Simulation summary

Compound; Symmetry; Case; Theory; Remark; Result; expt.
Rb3MoO3F3; #146; -; r2SCAN; -; static dielectric constant 6.9; -
RbLiTl2BrCl3; #6; -; LAK; -; calculated smallest direct gap 3.909 eV; -
TaVWRu; #99; -; PBEsol; without LO-TO splitting; highest zone-center phonon frequency 307 cm-1; -
BeTe; #136; under 4 GPa; RS-DDH; -; calculated band gap 2.55 eV; BeTe (zinc blende, F-43m) at ambient pressure: band gap = 2.8 eV (300 K, indirect, optical reflection)